Task: estimate the MACE-MPA-0 (machine-learned potential) result for monoclinic YLuO3 (yttrium lutetium oxide) in C2/m.
Answer: formation energy from the elements -3.70 eV/atom